compound, theory, volume [Å³/atom]
B2 YbRu, r²SCAN, 18.5